PBEsol gives a P substitutional on S in a sheet of TaSSe (1 in 12) a work function φ of 4.92 eV.